Calculated properties

When a (110) slab of thortveitite-type Cd2V2O7 (thickness t = 16.6 Å) is calculated with PBE, the surface energy is 0.35 J/m2.
We ran PBE on a (010) slab of demicheleite-(I) (BiSI) (thickness t = 6.2 Å) (remark: doubtful: it includes the strain energy of another functional's geometry) and found that its surface energy is 0.44 J/m2.
When a (010) slab of InSe (Pnnm, orthorhombic) (thickness t = 5.5 Å) is calculated with PET-OMat-S (machine-learned potential), the surface energy is 0.45 J/m2.
When a (111) slab of L12 AuPd3 (thickness t = 11.3 Å) is calculated with PBE (remark: doubtful: it includes the strain energy of another functional's geometry), the surface energy is 1.19 J/m2.
We ran LDA on a (111) slab of Cu (Fm-3m, cubic) (thickness t = 12.6 Å) and found that its surface energy is 1.75 J/m2. As measured, Cu (Fm-3m) has a mean surface energy of 1.67 J/m² (solid-vapour, used for boundary data at 1065 C).
We ran PBEsol+D3(BJ) on the (110) surface of GaSb (P4/mmm) (8.7 Å film) (remark: doubtful: it includes the strain energy of another functional's geometry) and found that its surface energy is 0.80 J/m2.
We ran PET-OMat-S (machine-learned potential) on a (100) slab of GaPSe4 (I-4, tetragonal) (thickness t = 9.0 Å) and found that its surface energy is 0.25 J/m2.
We ran PBEsol on a (010) slab of LiNb2O5 (Pmmn, orthorhombic) (thickness t = 12.1 Å) and found that its surface energy is 0.85 J/m2.
We ran PBEsol+D3(BJ) on the (110) surface of chalcopyrite LiInSe2 (I-42d) (4.2 Å film) (remark: doubtful: it includes the strain energy of another functional's geometry) and found that its surface energy is 0.51 J/m2.
We ran r2SCAN on a (11-20) slab of AgInSn (P3m1, trigonal) (thickness t = 5.2 Å) and found that its surface energy is 0.45 J/m2.
We ran PET-OMat-S (machine-learned potential) on a (110) slab of cubic VFeSb (thickness t = 10.1 Å) and found that its surface energy is 1.61 J/m2.
When the (100) surface of TaWMo (I4mm) (4.8 Å film) is calculated with PBE (remark: doubtful: it includes the strain energy of another functional's geometry), the surface energy is 3.79 J/m2.
When a (110) slab of HgTe (F-43m, cubic) (thickness t = 6.9 Å) is calculated with MACE-MPA-0 (machine-learned potential), the surface energy is 0.11 J/m2.
We ran PBEsol on a (11-20) slab of HgZnSeTe (P3m1, trigonal) (thickness t = 6.5 Å) and found that its surface energy is 0.24 J/m2.
We ran optB88-vdW on a (0001) slab of Rh3Si2 (P-3m1, trigonal) (thickness t = 10.1 Å) (remark: doubtful: it includes the strain energy of another functional's geometry) and found that its surface energy is 1.89 J/m2.
We ran rigid-ion Morse (force field) on a (100) slab of Mg3Zn2O5 (C2/m, monoclinic) (thickness t = 17.5 Å) and found that its surface energy is 2.77 J/m2.